When LiSbSe₂ in #166 is calculated with r2SCAN+D3(BJ), the formation energy is -0.7 eV per atom.
We ran GGA-PBE on Ta₂CSi in #25 and found that its formation energy is -0.2 eV per atom.